zinc-blende gallium antimonide in F-43m, Ti at an interstitial site; r2SCAN+rVV10; nearest-neighbor Ti-Ga distance (charge state +2): 2.73 Å